| Formula | System | Theory | Remark | Nuclear quadrupole coupling constant C_Q of ¹⁷O [MHz] | EFG asymmetry parameter η |
|---|---|---|---|---|---|
| amorphous InGaZnO4 | O atom (neighbours Ga at 1.78 Å (which has 4 O), In at 2.07 Å (6 O), In at 2.36 Å (6 O); 2.98 Å from the defect) at an O vacancy holding two H (charge 0; as two H on metals; the missing O was bonded to 2 In and 1 Zn; nearest metals In at 2.0 Å, In at 2.4 Å, Zn at 3.2 Å, Ga at 3.3 Å and Ga at 3.6 Å) | r2SCAN | such values missed their lab check; a learned potential made the glass | 4.62 | 0.80 |